Calculated properties

When a NiFe2CrTi4(11-20) slab [R3m] (d_slab = 4.2 Å) is calculated with PBE (remark: doubtful), the work function φ is 4.17 eV.
We ran PBEsol on a Hf2GeSi3(100) slab [C2] (d_slab = 8.8 Å) and found that its work function φ is 4.11 eV.